First-principles data

r2SCAN+D3(BJ) gives hexagonal BCl3 (boron trichloride) [P63/m, hexagonal] (at 1 gigapascals) a computed energy band gap of 4.8 eV.

DD-r2SCANH+SOC gives KLaHf2O6 [C2/m] a computed energy band gap of 6.7 eV.

PBEsol predicts that monoclinic Sr2ScNbO6 [C2/m, monoclinic] ([001], [010] shear strain component = +2.4%) has a computed energy band gap of 3.1 eV.

LDA predicts that cubic CaHfF6 has a computed energy band gap of 7.3 eV.